Calculated properties

crystal; case; method; remark; standard Gibbs energy change at 25 °C [kJ mol⁻¹]
aqueous conversion of [Ce(NH2OH)(H2O)7]³⁺ (dodecahedral, doublet, ligand bound by 1 O on N, protonated at amine N) to [Ce(NH2OH)(H2O)6]³⁺ (capped trigonal prismatic, doublet, ligand bound by 1 O on N, protonated at amine N); "balanced by liquid water; ligand, in any protonation state: hydroxylamine"; LC-ωPBE-D3(BJ)/SMD//B3LYP-D4 with no outer waters; not checked against measurements; -1.8